Task: estimate the r²SCAN with HSE06 band edges result for the 4H-SiC(000-1)/Er interface (remark: this method failed its lab check; 4f levels left out).
Answer: barrier height ΦBn 2.16 eV and barrier height ΦBp 0.98 eV
As measured, Er on SiC (6H) has a Schottky barrier for electrons of 1.2 eV (single crystal, (0001) face, 298 K, n-type, Si-face, XPS).